Calculated properties

Rh2S3 (No. 167), (0001)-oriented surface, 5.3 Å film
functional: DFT-PBE
work function: 5.0 eV

TiNiSi2 (No. 31), (100)-oriented surface, 5.7 Å film
functional: DFT-PBE
work function: 4.4 eV

TlGaSeTe (R3m), sheet, 4 layers
functional: PBE+D3
remark: doubtful
work function: 4.8 eV

Na2Pt (No. 194), (10-10)-oriented surface, 16.9 Å film
functional: DFT-PBEsol
work function: 2.3 eV

Ti3AgS3 (P63/mmc), (0001) surface, 6.7 Å film
functional: DFT (LDA)
work function: 4.2 eV

HfZr2TaS8, neutral vacancy on the sulfur sublattice (site 2 of 4) in a sheet, 24-atom cell
functional: DFT-PBEsol
work function: 5.1 eV

rock-salt ZrN (Fm-3m), (001) surface, 6.8 Å film
functional: DFT-PBEsol
work function: 2.2 eV
measured: ZrN (Fm-3m): work function 3.9 eV

Ni2GeSi (No. 25), (110)-oriented surface, 9.0 Å film
functional: DFT-PBEsol
work function: 4.8 eV